| crystal | space group | system | functional | result |
|---|---|---|---|---|
| TiSSe | - | isolated sheet, in the ZrSSe lattice | SevenNet-0 (machine-learned potential) | lowest Γ-point phonon frequency excluding acoustic modes (imaginary reported as negative) 69.36 1/cm |
| GeSnSi4N8 | #1 | uniaxially strained by +2.4% along [100], zero transverse strain | GFN1-xTB (tight binding) | strain-induced change in total energy 5.758 meV atom⁻¹; uniaxial tensile stress (negative in compression) 6.784 GPa |
| HgZnSeTe | #156 | in the CdZnSeTe lattice | SevenNet-l3i5 (machine-learned potential) | lowest Γ-point phonon frequency excluding acoustic modes (imaginary reported as negative) 30.20 1/cm |
| LaTaN2O | #69 | uniaxially strained by -1% along [010] | PBEsol | strain-induced change in total energy 1.373 meV atom⁻¹; uniaxial tensile stress (negative in compression) -3.274 GPa |